* rutile HfO2: LAK hole mass (harmonic mean over directions) 1.952 m_e
* SnGeS4 (I41/a): PBE+D3(BJ) (remark: doubtful) hole mass (harmonic mean over directions) 1.444 m_e